Computed values

We ran PBEsol+D3(BJ) on Cd3Al3Sb3S2O (Cm) (remark: doubtful: it includes the strain energy of another functional's geometry) and found that its energy relative to the composition-weighted average of CdAlSbS and CdAlSbO in their R3m forms is 5.160 meV/atom.